Computed values

Task: estimate the DFT-r2SCAN result for LaNi3Ir2 in Cmmm.
Answer: (ρλ)_max (worst transport axis) 14.0 ×10⁻¹⁶ Ω m²

Task: estimate the DFT-r2SCAN result for Nb<sub>5</sub>V in C2/m.
Answer: (ρλ)_max (worst transport axis) 12.2 ×10⁻¹⁶ Ω m²